## Ga4In3P3As4 [R3m]
PBEsol results
theoretical band gap Eg: 0.0 eV